DFT results

We ran r2SCAN on Hf4NbN4 (space group I4/m, tetragonal) and found that its rms Fermi velocity is 4.80 10⁵ m/s, its a-axis plasma frequency is 4.24 eV, its ωp (E ∥ b) is 4.24 eV and its ωp (E ∥ c) is 2.77 eV.

When ordered In0.25Al0.75P (space group P-43m, cubic) (temperature: 300, grain: 20) is calculated with Boltzmann equation in PET-MAD, on a structure that the potential relaxed and DFT didn't, the orientationally averaged lattice thermal conductivity κ_lat with grain-boundary scattering (d = 20 nm, T = 300 K, ML potential, BTE) is 6.45 W/m·K.

When CdIn2GeSb4 (space group I-42m, tetragonal) is calculated with r2SCAN+rVV10 (remark: without scattering by electrons), the phononic thermal conductivity κph parallel to the crystallographic a axis at 300 K from the BTE at the r2SCAN level is 6.78 W/m·K, the lattice thermal conductivity along the b axis at 300 K (BTE, r2SCAN) is 6.78 W/m·K, the lattice thermal conductivity along [001] at 300 K obtained by solving the BTE with r2SCAN force constants is 6.65 W/m·K, the isotopically pure average lattice thermal conductivity at 300 K (r2SCAN, BTE) is 6.78 W/m·K and the LTC in the direction of easiest heat flow at 300 K from the phonon Boltzmann equation at the r2SCAN level is 6.78 W/m·K.

We ran r2SCAN+DMFT at 600 K with a fixed double counting on Mn3Fe2Si3 (space group Pn-3m, cubic) (double counting: fixed, bands: r2scan, kelvin: 600, wavelength: 5000) and found that its Eg from paramagnetic DMFT optics is 0.0 eV, its R(5000 nm) from DMFT is 78 %, its DMFT-calculated linear absorption coefficient for 5000 nm light is 18.8 per μm, its conductivity spectral weight from 0 to 0.5 eV in DMFT, normalised to its band-theory value is 90 %, its solar-weighted absorptance of a smooth, flat surface from dynamical mean-field theory is 42.9 % and its visible light transmittance of a 10 nm metal film (DMFT) is 19 %.

We ran HSEsol, of the electrons alone, at long wavelengths on defect chalcopyrite CdAl2Te4 (space group I-4, tetragonal) and found that its refractive index anisotropy (Δn) is 0.007 and its refractive index n is 2.656.

We ran r2SCAN+rVV10 on TlBi2Te (110) (space group P4/mmm, tetragonal) and found that its vacuum work function is 4.56 eV.

We ran anisotropic Eliashberg theory in r2SCAN on Zr3Rh3Al (space group Cmcm, orthorhombic) and found that its r2SCAN superconducting critical temperature from the anisotropic Eliashberg equations is 2.5 K.

We ran r2SCANh on tetragonal barium molybdate and found that its calculated direct gap Eg^dir is 5.44 eV, its ρ is 4.93 g/cm^3 and its energy relative to competing phases is -119 meV/atom. As measured, it has an optical gap of 4.3 eV (scheelite, powder, solid-state synthesis at 900 C, crystallite size 154 nm, UV-Vis absorption) and a density of 4.975 g/cm³ (298 K).

We ran r2SCAN+rVV10 on BaZn2O3 (space group Immm, orthorhombic) and found that its shear modulus G is 58 GPa and its Young's modulus is 152 GPa.

When SrN2 (strontium diazenide) (space group I4/mmm, tetragonal) is calculated with r2SCAN, the largest atom-resolved magnetic moment is 0.27 μB, the saturation magnetisation μ_0M_s is 0.00 T, the magnitude of the spin polarisation P at the Fermi energy is 0.00 % and the E(lowest non-FM order) − E(FM) is -65 meV per magnetic atom.

We ran a learned potential, harmonic, on a structure that the potential relaxed and DFT didn't on CuCdGaS3 (space group C2221, orthorhombic) and found that its MLIP-predicted lowest ω_opt(Γ) (< 0 if imaginary) is 56 1/cm, its highest Γ-point phonon frequency without LO-TO splitting (machine-learning potential) is 366 1/cm, its lowest phonon frequency at cell-doubling wavevectors from a machine-learning potential (negative if imaginary) is 41 1/cm, its MLIP minimum phonon frequency ω_min (negative if imaginary, otherwise 0) is 0 1/cm, its highest phonon wavenumber calculated with a machine-learning force field is 385 1/cm and its MLIP-predicted mean phonon wavenumber is 207 1/cm.

We ran r2SCAN+D4 on HfAg3 (space group P4/mmm, tetragonal) and found that its median-to-maximum ratio of the plasma frequencies along the three principal axes is 1 and its solar absorptance of a flat surface is 29 %.

When GaPO4 (space group C2221) is calculated with r2SCAN, the highest Γ-point phonon frequency without LO–TO splitting is 1182 1/cm, the IR intensity ratio I_max(770–1250 cm⁻¹)/I_total(full spectrum) is 26 %, the maximum IR mode intensity (770–1250 cm⁻¹) is 1037 km/mol per formula unit, the ΣI_IR/V (770–1250 cm⁻¹) is 36.41 km/mol per Å³ and the frequency of the strongest IR mode between 770 and 1250 cm⁻¹ is 1058 1/cm.

When Li2SeO4 (lithium selenate) (space group P21/c, monoclinic) is calculated with r2SCAN+rVV10, the ρ is 3.97 g/cm^3, the energy relative to competing phases is 181 meV/atom and the energy of cohesion is 3.89 eV atom⁻¹.

When HfTi2 (space group P6/mmm, hexagonal) is calculated with PBEsol, the ρ is 8.31 g/cm^3, the energy relative to competing phases is -6 meV/atom and the electronic density of states at the Fermi level N(EF) is 0.91 per eV per atom.

We ran anisotropic Eliashberg theory in r2SCAN on Ni3Sn4 (space group C2/m, monoclinic) and found that its r2SCAN superconducting critical temperature from the anisotropic Eliashberg equations is 0.0 K.

When BiSiTe3 (space group P-31m, trigonal) is calculated with r2SCAN's bands fitted to HSE06's (with spin-orbit coupling), the HSE06+SOC band gap of the bands used is 0.34 eV.

We ran r2SCAN+U on ordered Ba0.5Ca0.5CuO2 (space group P4/mmm, tetragonal) and found that its volume per atom is 13.3 Å³/atom.

We ran r2SCAN+rVV10 on the (001) surface of PrAg2Sn2 (space group I4/mmm) and found that its γ_surf is 0.89 J/m2.

We ran r2SCAN on Nd2Rh2Pd4B (101) (space group P4/mmm, tetragonal) and found that its γ_surf is 1.72 J/m2.

When KTlBr4 (space group Pnna, orthorhombic) is calculated with a calculation of effective masses (r2SCAN on HSE06's structure, without spin-orbit coupling), the energy of the lowest opposite-spin conduction state above the conduction band minimum is 0.00 eV, the interband spacing to the next-higher band at the electron band edge is 0.19 eV, the minimum VB1–VB2 splitting over states near the VBM is 0.00 eV, the minimum eigenvalue of the hole effective-mass tensor is 4.65 m_e, the largest principal effective mass of holes is 16.05 m_e and the splitting between the spin-up and spin-down valence band maxima is 0.00 eV.

When Hf2CuGa3 (10-10) (space group P3m1, trigonal) is calculated with r2SCAN, the γ_surf is 1.63 J/m2.

When PbTi3O7 (space group P21/m) is calculated with HSE06, the BTE-calculated a-axis lattice thermal conductivity κL at T = 300 K at the HSE06 level is 2.26 W/m·K, the BTE-calculated LTC along the b axis at 300 K using HSE06 is 3.87 W/m·K, the κL along c at 300 K (HSE06, phonon BTE) is 1.67 W/m·K, the MFP below which phonons contribute 50% of κ_lat at 300 K (HSE06, BTE) is 4.3 nm, the average lattice thermal conductivity without isotope scattering at 300 K from the Boltzmann transport equation using HSE06 is 2.60 W/m·K and the Γ_4ph/Γ_total of heat-carrying modes (300 K, BTE, HSE06) is 13.6 %.

We ran PBEsol on ordered Hf0.5Zr0.5N (space group R-3m, rhombohedral) and found that its K0 is 276 GPa.